{"formula": "cubic Al₄Bi₃As", "sg": "P-43m", "xc": "phonons at Γ and the response to a field (r²SCAN+rVV10)", "zero-frequency dielectric constant ε(0) given to AMSET": 15.0, "effective polar optical phonon energy ħω_po [meV]": 31}
{"formula": "tetragonal Ag₂MgGeTe₄", "sg": "I-4", "case": "temperature: 900, bands: hse06, carriers: electrons, doping: 19", "xc": "phonons at Γ and the response to a field (r²SCAN)", "zero-frequency dielectric constant ε(0) given to AMSET": 11.8, "effective polar optical phonon energy ħω_po [meV]": 21}
{"formula": "orthorhombic CdGeAsP", "sg": "I2₁2₁2₁", "xc": "phonons at Γ and the response to a field (r²SCAN)", "zero-frequency dielectric constant ε(0) given to AMSET": 14.8, "effective polar optical phonon energy ħω_po [meV]": 30}
{"formula": "ZnBe2Te3", "sg": "Imm2", "case": "temperature: 600, bands: hse06, carriers: holes, doping: 19", "xc": "phonons at Γ and the response to a field (r²SCAN+rVV10)", "zero-frequency dielectric constant ε(0) given to AMSET": 9.0, "effective polar optical phonon energy ħω_po [meV]": 36}
{"formula": "4H-zinc(II) sulfide", "xc": "phonons at Γ and the response to a field (r²SCAN)", "zero-frequency dielectric constant ε(0) given to AMSET": 8.5, "effective polar optical phonon energy ħω_po [meV]": 42}
{"formula": "rock-salt strontium selenide", "xc": "phonons at Γ and the response to a field (r²SCAN+rVV10)", "zero-frequency dielectric constant ε(0) given to AMSET": 10.2, "effective polar optical phonon energy ħω_po [meV]": 26}
{"formula": "La3CuGeSe7", "sg": "P63", "xc": "phonons at Γ and the response to a field (r²SCAN+rVV10)", "zero-frequency dielectric constant ε(0) given to AMSET": 15.5, "effective polar optical phonon energy ħω_po [meV]": 22}
{"formula": "Hg2Zn2TeSe3", "sg": "C2", "xc": "phonons at Γ and the response to a field (r²SCAN+rVV10)", "zero-frequency dielectric constant ε(0) given to AMSET": 16.3, "effective polar optical phonon energy ħω_po [meV]": 15}
{"formula": "monoclinic Zn₃SeS₂", "sg": "Cc", "xc": "phonons at Γ and the response to a field (r²SCAN)", "zero-frequency dielectric constant ε(0) given to AMSET": 8.9, "effective polar optical phonon energy ħω_po [meV]": 38}
{"formula": "monoclinic Cu₂CdSiSe₂S₂", "sg": "C2", "xc": "phonons at Γ and the response to a field (r²SCAN)", "zero-frequency dielectric constant ε(0) given to AMSET": 10.3, "effective polar optical phonon energy ħω_po [meV]": 25}
{"formula": "MgZn4Se5", "sg": "I-4", "case": "temperature: 600, bands: hse06, carriers: electrons, doping: 19", "xc": "phonons at Γ and the response to a field (r²SCAN+rVV10)", "zero-frequency dielectric constant ε(0) given to AMSET": 8.7, "effective polar optical phonon energy ħω_po [meV]": 33}
{"formula": "Cu3Mg2SbO6", "sg": "R-3c", "xc": "phonons at Γ and the response to a field (r²SCAN)", "zero-frequency dielectric constant ε(0) given to AMSET": 7.8, "effective polar optical phonon energy ħω_po [meV]": 74}
{"formula": "tetragonal Ga₄SnSb₂Se", "sg": "I-42m", "case": "temperature: 600, carriers: electrons, doping: 19", "xc": "phonons at Γ and the response to a field (r²SCAN+rVV10)", "zero-frequency dielectric constant ε(0) given to AMSET": 18.1, "effective polar optical phonon energy ħω_po [meV]": 24}
{"formula": "stannite silver zinc tin sulfide", "xc": "phonons at Γ and the response to a field (r²SCAN+rVV10)", "zero-frequency dielectric constant ε(0) given to AMSET": 9.6, "effective polar optical phonon energy ħω_po [meV]": 35}
{"formula": "cubic La₃Cu₃Sb₄", "sg": "I-43d", "xc": "phonons at Γ and the response to a field (r²SCAN)", "zero-frequency dielectric constant ε(0) given to AMSET": 27.5, "effective polar optical phonon energy ħω_po [meV]": 17}
{"formula": "Cu2InGaTeS3", "sg": "P1", "case": "temperature: 600, bands: hse06, carriers: holes, doping: 19", "xc": "phonons at Γ and the response to a field (r²SCAN)", "zero-frequency dielectric constant ε(0) given to AMSET": 11.9, "effective polar optical phonon energy ħω_po [meV]": 32}